## YBiO4 [P2/c]
r²SCAN shifted to the HSE06 gap results
calculated E_onset − E_g: 0.11 eV
direct absorption edge (α = 10 μm⁻¹): 2.96 eV
α_direct at λ = 589 nm: 0.00 per μm
maximum theoretical PV efficiency for a 0.5-micrometer-thick absorber (direct absorption only): 15.6 %

## monoclinic Mg3In2Sn3 [C2]
DFT-r2SCAN results
R(450 nm): 81 %
R(550 nm): 80 %
R(633 nm): 81 %
R(650 nm): 81 %

## cubic Nb3Mo [Fm-3m]
DFT-r2SCAN results
R(450 nm): 59 %
R(550 nm): 58 %
R(633 nm): 58 %
R(650 nm): 59 %

## ZrTiCu [I4mm]
DFT-r2SCAN results
EFG V_zz (Zr): -4.42 ×10²¹ V/m²
(V_xx − V_yy)/V_zz at the Zr site: 0.00
magnitude of e²qQ/h at the Zr site: 18.8 MHz
highest Zr NQR frequency: 5.64 MHz
EFG V_zz (Ti): 0.27 ×10²¹ V/m²
(V_xx − V_yy)/V_zz at the Ti site: 0.00

## LiGaGe [P63mc]
DFT-r2SCAN results
R(450 nm): 63 %
R(550 nm): 56 %
R(633 nm): 50 %
R(650 nm): 50 %

## tetragonal Pd6SnAs [P4/mmm]
DFT-r2SCAN results
R(450 nm): 65 %
R(550 nm): 65 %
R(633 nm): 66 %
R(650 nm): 66 %

## monoclinic ZrSnSe3 [C2/m]
r²SCAN + SOC results
spin splitting ΔE_VB: 0.00 meV
valence-band linear Rashba/Dresselhaus spin-splitting coefficient: 0.00 eV Å
magnitude of the conduction-band spin splitting: 0.00 meV
spin-splitting parameter α of the conduction band: 0.00 eV Å

## monoclinic Bi5Cu2O12 [C2/m]
r²SCAN+U results
magnetization: 0.23 T
P(E_F): -93 %